First-principles data

hybrid DFT (HSE06) gives a tellurium-on-sulfur substitution in RuPS [P2$_{1}$/c] (1 in 12) a substitutional energy of 1.67 eV. optB88-vdW predicts that Pb substituting for In in LiZrPdIn [F-43m] (1 in 8) (remark: doubtful: it includes the strain energy of another functional's geometry) has a substitutional energy of 0.99 eV. rev-vdW-DF2 predicts that a gallium-on-aluminum substitution in Nb$_{3}$Al$_{2}$C [P4$_{1}$32] (1 in 8) has a substitutional energy of 0.07 eV. r2SCAN+rVV10 gives a copper-on-palladium substitution in delafossite PdCoO$_{2}$ [R$\bar{3}$m] (1 in 7) a substitutional energy of 0.07 eV. MS-PBEl predicts that a manganese-on-aluminum substitution in B2 cobalt monoaluminide (1 in 16) (remark: doubtful: it includes the strain energy of another functional's geometry) has a substitutional energy of 0.93 eV. optB88-vdW gives a gold-on-platinum substitution in MgLaPt [P4/nmm] (1 in 8) (remark: doubtful: it includes the strain energy of another functional's geometry) a substitutional energy of 0.90 eV. DFT (r2SCAN) gives an antimony-on-sulfur substitution in Rb$_{2}$Zn$_{3}$S$_{4}$ [Ibam] (1 in 16) a substitutional energy of 3.11 eV. DFT (PBEsol) predicts that an arsenic-on-phosphorus substitution (site 5 of 7) in Ga$_{2}$Al$_{5}$P$_{7}$ [R3m] (1 in 21) has a substitutional energy of 0.32 eV. r2SCAN+rVV10 predicts that an antimony-on-palladium substitution in L12 Pd$_{3}$Sn (1 in 24) has a substitutional energy of 1.53 eV. hybrid DFT (HSE06) gives a rubidium-on-potassium substitution (next to 4 K, 3 Mg and 4 Sn) in ordered K$_{2}$Mg$_{0.5}$Cd$_{0.5}$Sn [P$\bar{6}$m2] (1 in 16) a substitutional energy of 0.14 eV. r2SCAN+D3(BJ) gives an aluminum-on-mercury substitution (site 1 of 2) in AgHg$_{2}$InS$_{4}$ [Cm] (1 in 8) a substitutional energy of -1.59 eV. hybrid DFT (HSE06) gives V substituting for Si (site 5 of 5) in 15R-SiC [R3m] (1 in 35) (remark: doubtful: it includes the strain energy of another functional's geometry) a substitutional energy of 1.84 eV.